Mg substituting for Si at the (112)[1-10] symmetric tilt grain boundary in C11b WSi2, most stable site, one solute atom per 0.82 nm² by r2SCAN → distance from the Mg solute to the nearest Si atom 2.49 Å, distance from the Mg solute to the nearest W atom 2.71 Å, net Bader charge of the Mg solute 1.59 e, site volume of the Mg solute from Voronoi tessellation 16.9 Å3